{"formula": "adsorbed Cr monomer on Si(100)-(2×1) with one Cl at each end of every surface dimer", "xc": "r2SCAN+rVV10", "remark": "the adatom is metastable, as it's lower once it enters or rearranges the surface; may depend on the cell and k-mesh", "d(ad–Cl), shortest, most stable site [Å]": 2.75, "zad − z_top(clean) at the lowest-energy site [Å]": -1.21, "q_Bader at the most stable adsorption site [e]": 0.93, "absolute value of the Hirshfeld-projected spin moment on the adatom, most stable site [Bohr magnetons]": 4.36}